First-principles data

crystal	symmetry	method	magnetic moment [μB/atom]
BaCoN	P63/mmc	r2SCAN	0.00
ZnSeO3	Pnma	HSE06	0.00